Simulation summary

[DFT-r2SCAN] CuAu₄Zn₂Al (R3̄m, #166): mean Bader basin volume (Cu) = 11.6 Å³, mean Bader basin volume (Au) = 20.8 Å³, mean Bader basin volume (Zn) = 11.1 Å³, mean Bader basin volume (Al) = 6.5 Å³
[DFT-HSE06] Ni₄PdAlP (P4/mmm, #123): calculated band gap = 0.00 eV